First-principles data

Within r2SCAN, cubic Zr6Tl2O (Fm-3m, no. 225) is found to have a volumetric mass density of 8.85 g/cc, an energy relative to competing phases of 62 meV per atom and a cohesion energy of 5.30 eV/atom.

Within HSE06, tetragonal Ag2MgGeS4 (I-4, no. 82) is found to have a calculated minimum direct energy gap of 2.42 eV and a calculated band-gap energy (incl. SOC) of 2.42 eV.